Simulation summary

crystal; space group; case; theory; remark; result
MgZn2O3; Cmc21; -3% axial strain in the [010] direction; SevenNet-0 (machine-learned potential); -; "strain energy per atom 3.896 meV per atom; applied uniaxial stress (σ > 0 for tension) -3.268 GPa"
GaAlNP; Pmm2; under biaxial strain of -0.5% in the (001) plane; GGA-PBE; -; "strain energy per atom 0.442 meV per atom; half-trace of the in-plane stress tensor (compression negative) -0.866 GPa"
Mo2Se3Te; P3m1; +1.6% biaxial strain in the (0001) plane, other dimensions held; PET-MAD-S 1.6+D3(BJ) (machine-learned potential); -; "strain energy per atom 6.073 meV per atom; half-trace of the in-plane stress tensor (compression negative) 2.765 GPa"
LaAlO3; Imma; under biaxial strain of +1.2% in the (001) plane; r²SCAN+D4; -; "strain energy per atom 3.892 meV per atom; half-trace of the in-plane stress tensor (compression negative) 5.266 GPa"
Sr2TiNbO6; P4/mmm; -1.2% axial strain in the [001] direction; PET-MAD-S 1.6 (machine-learned potential); -; "strain energy per atom 1.779 meV per atom; applied uniaxial stress (σ > 0 for tension) -3.827 GPa"
SnSiO4; Cmmm; -3% biaxial strain in the (001) plane; r2SCAN meta-GGA; -; "strain energy per atom 27.21 meV per atom; half-trace of the in-plane stress tensor (compression negative) -15.42 GPa"
GeSi2C2Sn; Imm2; +0.5% axial strain in the [010] direction; MACE-MPA-0 (machine-learned potential); -; "strain energy per atom 0.132 meV per atom; applied uniaxial stress (σ > 0 for tension) 0.555 GPa"
Ge7Si5; Cm; (001) plane strained biaxially by -3.6%, remaining dimensions unchanged; Tersoff (force field); -; "strain energy per atom 38.78 meV per atom; half-trace of the in-plane stress tensor (compression negative) -8.655 GPa"
GaAlP2; P-4m2; under biaxial strain of +1.2% in the (110) plane; PET-OMAD-S (machine-learned potential); -; "strain energy per atom 2.154 meV per atom; half-trace of the in-plane stress tensor (compression negative) 1.401 GPa"
SnGeO4; P21/c; (001) plane strained biaxially by +1%, remaining dimensions unchanged; GGA-PBEsol; -; "strain energy per atom 2.539 meV per atom; half-trace of the in-plane stress tensor (compression negative) 4.230 GPa"
Ba2ZrTiO6; P4/mmm; under biaxial strain of +1% in the (100) plane; PBE+U; -; "strain energy per atom 2.775 meV per atom; half-trace of the in-plane stress tensor (compression negative) 2.998 GPa"
rock-salt SrTe; -; -2.4% axial strain in the [001] direction; GGA-PBE; -; "strain energy per atom 5.618 meV per atom; applied uniaxial stress (σ > 0 for tension) -2.029 GPa"
berndtite (SnS2); P-3m1; under biaxial strain of +2% in the (0001) plane; PBE+D3(BJ); -; "strain energy per atom 7.844 meV per atom; half-trace of the in-plane stress tensor (compression negative) 2.722 GPa"
Al2PAs; R3m; under biaxial strain of -2.4% in the (0001) plane; WC; -; "strain energy per atom 14.11 meV per atom; half-trace of the in-plane stress tensor (compression negative) -4.436 GPa"
In2SeS; -; sheet, +1.2% biaxial strain in its plane; GGA-PBEsol; -; "strain energy per atom 1.562 meV per atom; average in-plane stress σ2D (+ tensile, − compressive) 0.875 N/m"
Ge2SSe; -; sheet, +1% biaxial strain in its plane; PET-OMat-S (machine-learned potential); doubtful: it relaxed to a cell whose proportions differ from the given one's by over 8%; "strain energy per atom 1.168 meV per atom; average in-plane stress σ2D (+ tensile, − compressive) 0.430 N/m"
Ni2AsBr; P-4m2; +1.2% axial strain in the [100] direction; MACE-MPA-0 (machine-learned potential); -; "strain energy per atom 0.500 meV per atom; applied uniaxial stress (σ > 0 for tension) 0.693 GPa"
TaMo3Se8; Imm2; +0.5% biaxial strain in the (010) plane; PBE+D3(BJ); -; "strain energy per atom 0.591 meV per atom; half-trace of the in-plane stress tensor (compression negative) 1.048 GPa"
LiNbO3; Pna21; under biaxial strain of -1.2% in the (001) plane; MACE-MPA-0+D3(BJ) (machine-learned potential); -; "strain energy per atom 1.870 meV per atom; half-trace of the in-plane stress tensor (compression negative) -2.324 GPa"
NiPtAg6Cu8; Pm; under biaxial strain of -1.2% in the (010) plane; PET-OMAD-S (machine-learned potential); -; "strain energy per atom 2.820 meV per atom; half-trace of the in-plane stress tensor (compression negative) -2.768 GPa"
PtNi5; Cmmm; -1% uniaxial strain along [001]; MACE-MPA-0 (machine-learned potential); -; "strain energy per atom 0.579 meV per atom; applied uniaxial stress (σ > 0 for tension) -1.559 GPa"
GaAlO3; R32; +4.5% [11-20]/[1-100] shear strain; PET-OMat-S (machine-learned potential); -; "strain energy per atom 7.265 meV per atom; stress in shear 5.457 GPa"
W2MoC3; P-6m2; +1% uniaxial strain along [11-20]; PET-OMat-S (machine-learned potential); -; "strain energy per atom 1.752 meV per atom; applied uniaxial stress (σ > 0 for tension) 5.517 GPa"
Sc3InN4; C2/m; under biaxial strain of -0.8% in the (100) plane; SevenNet-l3i5+D3(BJ) (machine-learned potential); -; "strain energy per atom 1.901 meV per atom; half-trace of the in-plane stress tensor (compression negative) -3.320 GPa"